Simulation summary

Q: What does r2SCAN meta-GGA give for the Ba4Sr4Ca5 (100) surface (space group I4/m) (d_slab = 22.2 Å)?
A: The E_vac − E_F is 2.32 eV.

Task: estimate the DFT (PBEsol) result for the (100) surface of Sc2Cu2Sn (space group P4/mbm) (7.1 Å film).
Answer: E_vac − E_F 3.59 eV

Task: estimate the HSEsol result for the Hf2Rh2In (101) surface (space group P4/mbm) (d_slab = 10.3 Å).
Answer: E_vac − E_F 3.72 eV

Task: estimate the HSE06 hybrid DFT result for the CaYSeS (11-20) surface (space group R3m) (d_slab = 4.0 Å).
Answer: E_vac − E_F 2.56 eV

Q: What does HISS give for the MoSi3C4 (010) surface (space group Cm) (d_slab = 7.7 Å)?
A: The E_vac − E_F is 4.64 eV.

Q: What does DFT (PBEsol) give for the (11-20) surface of AgSnBi (space group R-3m) (4.5 Å film)?
A: The E_vac − E_F is 4.30 eV.

Task: estimate the HSE06 hybrid DFT result for the Zr2MoAu (110) surface (space group P4/mmm) (d_slab = 9.6 Å).
Answer: E_vac − E_F 4.13 eV

Task: estimate the HISS result for the (11-20) surface of RhAl3 (space group P63/mmc) (6.4 Å film) (remark: doubtful).
Answer: E_vac − E_F 4.62 eV

Task: estimate the r2SCAN meta-GGA result for the Sc3NiCu2 (010) surface (space group Cmmm) (d_slab = 6.7 Å).
Answer: E_vac − E_F 3.50 eV

Task: estimate the DFT (PBEsol) result for a (001)-cut slab of Fe4Al3 (film thickness ~10 Å, {100}-oriented with respect to the parent cubic axes, Ga in place of the outermost Al).
Answer: E_vac − E_F 4.07 eV

Q: What does HSE06 hybrid DFT give for the (10-10) surface of MoCo2 (space group P63/mmc) (8.0 Å film) (remark: doubtful)?
A: The E_vac − E_F is 4.32 eV.

Q: What does DFT (PBEsol) give for the LaPtAlSi2 (100) surface (space group I4mm) (d_slab = 8.7 Å)?
A: The E_vac − E_F is 4.09 eV.

Task: estimate the TM result for the AuAsTe (100) surface (space group C2/m) (d_slab = 22.9 Å).
Answer: E_vac − E_F 4.40 eV

Q: What does r2SCAN meta-GGA give for the YNiAu (001) surface (space group P2_1/c) (d_slab = 10.3 Å)?
A: The E_vac − E_F is 3.81 eV.

Q: What does DFT (PBEsol) give for the Zr2Co2Al (100) surface (space group P4/mbm) (d_slab = 10.3 Å)?
A: The E_vac − E_F is 3.63 eV.

Q: What does vdW-DF-cx give for the Rh2CuAl3 (110) surface (space group P4/mmm) (d_slab = 8.3 Å)?
A: The E_vac − E_F is 4.64 eV.

Q: What does r2SCAN meta-GGA give for the NiCuF6 (11-20) surface (space group R-3) (d_slab = 12.2 Å) (remark: doubtful: the cells may be in different spin or electronic states, so their differences needn't come from the stated change)?
A: The E_vac − E_F is 9.24 eV.

Q: What does r2SCAN+SOC give for the LaAu2Zn2 (100) surface (space group I4/mmm) (d_slab = 4.1 Å)?
A: The E_vac − E_F is 3.84 eV.

Task: estimate the r2SCAN meta-GGA result for the Hf3P (110) surface (space group I-4) (d_slab = 15.0 Å).
Answer: E_vac − E_F 3.33 eV

Q: What does DFT (PBEsol) give for the PdNi2B (010) surface (space group Cmcm) (d_slab = 8.3 Å)?
A: The E_vac − E_F is 4.90 eV.

Q: What does DFT-LDA give for a (11-20)-cut slab of LaAl2Ge2 (around 8 Å in thickness)?
A: The E_vac − E_F is 3.87 eV.

Task: estimate the DFT-LDA result for the ordered Sb2Se1.5Te1.5 (100) surface (space group Immm) (d_slab = 8.5 Å) (remark: doubtful).
Answer: E_vac − E_F 4.83 eV

Q: What does DFT (PBEsol) give for the Hf5CN4 (110) surface (space group C2/m) (d_slab = 9.1 Å)?
A: The E_vac − E_F is 3.59 eV.

Q: What does DFT (PBEsol) give for the ordered Hf0.8Ti0.2N (100) surface (space group I4/m) (d_slab = 7.0 Å)?
A: The E_vac − E_F is 2.56 eV.

Q: What does rVV10 give for the LaIrSn3 (100) surface (space group I4mm) (d_slab = 11.9 Å)?
A: The E_vac − E_F is 4.12 eV.

Q: What does r2SCAN meta-GGA give for a (010)-cut slab of TiMo3 (film thickness ~9 Å, {110}-oriented with respect to the parent cubic axes, Ta in place of the outermost Ti)?
A: The E_vac − E_F is 4.66 eV.

Q: What does r2SCAN meta-GGA give for the Sr2Pt3Zn6 (10-10) surface (space group P-62m) (d_slab = 6.7 Å)?
A: The E_vac − E_F is 3.16 eV.

Q: What does r2SCAN meta-GGA give for the Pt3Sn (0001) surface (space group P6_3/mmc) (d_slab = 6.9 Å)?
A: The E_vac − E_F is 5.17 eV.

Q: What does HSE06 hybrid DFT give for the Zr2Al3 (100) surface (space group Fdd2) (d_slab = 9.6 Å)?
A: The E_vac − E_F is 3.88 eV.

Task: estimate the r2SCAN meta-GGA result for the (100) surface of NpRh2Ge2 (space group I4/mmm) (4.0 Å film).
Answer: E_vac − E_F 4.18 eV

Task: estimate the DFT-LDA result for the α-Li2IrO3 (010) surface (space group C2/m) (d_slab = 4.2 Å).
Answer: E_vac − E_F 4.50 eV

Q: What does HSE06 hybrid DFT give for the Ca3Mg2Ag (110) surface (space group P4/mmm) (d_slab = 7.9 Å)?
A: The E_vac − E_F is 2.88 eV.